Relaxed structures from a DFT study of these cases:
- Zr in place of one Ru atom in the top plane of the Ru(10-10) surface
- Zr in place of one Ru atom 0.7 Å below the Ru(10-10) surface
- Zr in place of one Ru atom 3.0 Å below the Ru(10-10) surface
- Zr in place of one Ru atom 4.6 Å below the Ru(10-10) surface

They can include metastable forms, forms that only their symmetry keeps from distorting, and reference structures, such as a clean host or a free molecule. Many lattices were held, and may come from another functional. Learned potentials proposed many of the starting structures, and made any amorphous part.

A slab (59 Ru and 1 Zr atoms), relaxed in rev-vdW-DF2 with the first 18 atoms held:
60
Lattice="8.127 0 0 0 8.5463 0 0 0 23.7" pbc="T T F"
Ru 1.355 1.068 5.5
Ru 4.064 1.068 5.5
Ru 6.772 1.068 5.5
Ru 1.355 5.341 5.5
Ru 4.064 5.341 5.5
Ru 6.772 5.341 5.5
Ru 0 3.205 6.282
Ru 2.709 3.205 6.282
Ru 5.418 3.205 6.282
Ru 0 7.478 6.282
Ru 2.709 7.478 6.282
Ru 5.418 7.478 6.282
Ru 0 1.068 7.846
Ru 2.709 1.068 7.846
Ru 5.418 1.068 7.846
Ru 0 5.341 7.846
Ru 2.709 5.341 7.846
Ru 5.418 5.341 7.846
Ru 1.354 3.205 8.597
Ru 4.063 3.205 8.595
Ru 6.772 3.205 8.595
Ru 1.354 7.478 8.602
Ru 4.064 7.478 8.593
Ru 6.771 7.478 8.593
Ru 1.355 1.068 10.18
Ru 4.065 1.07 10.178
Ru 6.772 1.07 10.178
Ru 1.355 5.342 10.179
Ru 4.064 5.34 10.178
Ru 6.772 5.34 10.178
Ru 2.711 7.478 10.95
Ru 2.711 3.205 10.951
Ru 5.418 3.205 10.954
Ru 8.125 3.205 10.951
Ru 5.418 7.478 10.967
Ru 8.125 7.478 10.95
Ru 2.714 1.065 12.535
Ru 8.123 1.066 12.535
Ru 2.714 5.345 12.535
Ru 8.123 5.345 12.535
Ru 5.418 1.061 12.559
Ru 5.418 5.35 12.56
Ru 1.355 3.205 13.291
Ru 4.067 3.205 13.3
Ru 6.769 3.205 13.301
Ru 1.355 7.479 13.295
Ru 4.083 7.478 13.302
Ru 6.753 7.478 13.303
Ru 1.355 1.083 14.852
Ru 4.067 1.075 14.856
Ru 6.77 1.075 14.856
Ru 1.355 5.327 14.852
Ru 4.067 5.335 14.856
Ru 6.771 5.335 14.856
Ru 5.418 3.205 15.539
Ru 0.088 7.479 15.546
Ru 2.624 7.479 15.545
Ru 0.015 3.205 15.551
Ru 2.697 3.205 15.551
Zr 5.419 7.476 15.908

A slab (59 Ru and 1 Zr atoms), relaxed in rev-vdW-DF2 with the first 18 atoms held:
60
Lattice="8.127 0 0 0 8.5463 0 0 0 23.7" pbc="T T F"
Ru 1.355 1.068 5.5
Ru 4.064 1.068 5.5
Ru 6.772 1.068 5.5
Ru 1.355 5.341 5.5
Ru 4.064 5.341 5.5
Ru 6.772 5.341 5.5
Ru 0 3.205 6.282
Ru 2.709 3.205 6.282
Ru 5.418 3.205 6.282
Ru 0 7.478 6.282
Ru 2.709 7.478 6.282
Ru 5.418 7.478 6.282
Ru 0 1.068 7.846
Ru 2.709 1.068 7.846
Ru 5.418 1.068 7.846
Ru 0 5.341 7.846
Ru 2.709 5.341 7.846
Ru 5.418 5.341 7.846
Ru 1.355 3.204 8.598
Ru 4.064 3.205 8.596
Ru 6.772 3.205 8.596
Ru 1.354 7.479 8.598
Ru 4.064 7.478 8.596
Ru 6.772 7.478 8.596
Ru 1.355 1.068 10.189
Ru 4.058 1.069 10.182
Ru 6.778 1.068 10.182
Ru 1.355 5.342 10.182
Ru 4.06 5.342 10.177
Ru 6.776 5.342 10.177
Ru 5.418 3.205 10.946
Ru 5.418 7.478 10.946
Ru 0.003 3.204 10.958
Ru 2.706 3.205 10.958
Ru 0.003 7.478 10.958
Ru 2.706 7.478 10.958
Ru 2.72 1.068 12.529
Ru 5.419 1.069 12.534
Ru 8.117 1.069 12.529
Ru 2.717 5.342 12.538
Ru 5.419 5.342 12.519
Ru 8.12 5.342 12.538
Ru 1.355 3.204 13.327
Ru 4.05 3.201 13.313
Ru 6.788 3.201 13.312
Ru 1.355 7.48 13.328
Ru 4.05 7.483 13.313
Ru 6.788 7.483 13.312
Ru 1.355 5.341 14.837
Ru 4.101 5.342 14.831
Ru 6.736 5.342 14.831
Ru 4.099 1.069 14.881
Ru 6.74 1.069 14.881
Zr 1.357 1.069 15.107
Ru 5.419 3.188 15.562
Ru 2.779 3.322 15.595
Ru 8.059 3.322 15.595
Ru 2.778 7.361 15.594
Ru 8.059 7.362 15.595
Ru 5.419 7.497 15.562

A slab (59 Ru and 1 Zr atoms), relaxed in rev-vdW-DF2 with the first 18 atoms held:
60
Lattice="8.127 0 0 0 8.5463 0 0 0 23.7" pbc="T T F"
Ru 1.355 1.068 5.5
Ru 4.064 1.068 5.5
Ru 6.772 1.068 5.5
Ru 1.355 5.341 5.5
Ru 4.064 5.341 5.5
Ru 6.772 5.341 5.5
Ru 0 3.205 6.282
Ru 2.709 3.205 6.282
Ru 5.418 3.205 6.282
Ru 0 7.478 6.282
Ru 2.709 7.478 6.282
Ru 5.418 7.478 6.282
Ru 0 1.068 7.846
Ru 2.709 1.068 7.846
Ru 5.418 1.068 7.846
Ru 0 5.341 7.846
Ru 2.709 5.341 7.846
Ru 5.418 5.341 7.846
Ru 1.357 3.205 8.596
Ru 4.063 3.206 8.603
Ru 6.77 3.205 8.596
Ru 1.357 7.477 8.596
Ru 4.063 7.477 8.603
Ru 6.77 7.477 8.596
Ru 1.382 1.068 10.153
Ru 4.063 1.068 10.192
Ru 6.745 1.068 10.153
Ru 1.377 5.341 10.181
Ru 4.064 5.341 10.187
Ru 6.75 5.341 10.182
Ru 0 3.252 10.929
Ru 0 7.43 10.929
Ru 2.7 3.201 10.975
Ru 5.427 3.201 10.975
Ru 2.7 7.481 10.975
Ru 5.427 7.481 10.975
Ru 2.716 5.341 12.538
Ru 5.408 5.341 12.538
Ru 2.749 1.068 12.559
Ru 5.376 1.068 12.56
Zr 8.125 1.068 12.577
Ru 8.126 5.341 12.555
Ru 4.062 3.207 13.339
Ru 4.062 7.475 13.339
Ru 1.375 3.253 13.356
Ru 6.749 3.253 13.356
Ru 1.375 7.429 13.355
Ru 6.749 7.43 13.356
Ru 4.062 1.068 14.885
Ru 1.356 5.342 14.901
Ru 4.062 5.341 14.883
Ru 6.768 5.341 14.901
Ru 1.365 1.068 14.957
Ru 6.76 1.068 14.958
Ru 2.717 3.214 15.597
Ru 5.407 3.214 15.597
Ru 8.126 3.216 15.571
Ru 2.717 7.469 15.597
Ru 5.407 7.469 15.597
Ru 8.126 7.466 15.571

A slab (59 Ru and 1 Zr atoms), relaxed in rev-vdW-DF2 with the first 18 atoms held:
60
Lattice="8.127 0 0 0 8.5463 0 0 0 23.7" pbc="T T F"
Ru 1.355 1.068 5.5
Ru 4.064 1.068 5.5
Ru 6.772 1.068 5.5
Ru 1.355 5.341 5.5
Ru 4.064 5.341 5.5
Ru 6.772 5.341 5.5
Ru 0 3.205 6.282
Ru 2.709 3.205 6.282
Ru 5.418 3.205 6.282
Ru 0 7.478 6.282
Ru 2.709 7.478 6.282
Ru 5.418 7.478 6.282
Ru 0 1.068 7.846
Ru 2.709 1.068 7.846
Ru 5.418 1.068 7.846
Ru 0 5.341 7.846
Ru 2.709 5.341 7.846
Ru 5.418 5.341 7.846
Ru 1.35 3.205 8.576
Ru 4.063 3.205 8.609
Ru 6.777 3.205 8.576
Ru 1.359 7.478 8.556
Ru 4.064 7.478 8.617
Ru 6.768 7.478 8.556
Ru 1.377 1.123 10.17
Ru 4.063 1.076 10.2
Ru 6.749 1.123 10.17
Ru 1.377 5.288 10.17
Ru 4.063 5.334 10.2
Ru 6.749 5.287 10.17
Ru 0 3.205 10.982
Ru 2.716 3.205 11.002
Ru 5.411 3.205 11.002
Zr 0 7.478 10.988
Ru 2.748 7.478 10.975
Ru 5.378 7.478 10.975
Ru 0 1.116 12.619
Ru 2.694 1.063 12.564
Ru 5.432 1.063 12.564
Ru 0 5.294 12.619
Ru 2.694 5.347 12.564
Ru 5.432 5.347 12.564
Ru 4.063 3.205 13.338
Ru 4.063 7.478 13.345
Ru 1.383 3.205 13.355
Ru 6.743 3.205 13.355
Ru 1.372 7.479 13.407
Ru 6.754 7.478 13.407
Ru 1.358 1.076 14.913
Ru 4.063 1.073 14.902
Ru 6.768 1.076 14.913
Ru 1.358 5.334 14.913
Ru 4.063 5.337 14.902
Ru 6.768 5.334 14.913
Ru -0.001 3.205 15.598
Ru 2.715 3.206 15.598
Ru 5.41 3.206 15.598
Ru 0 7.479 15.616
Ru 2.724 7.479 15.605
Ru 5.402 7.479 15.605
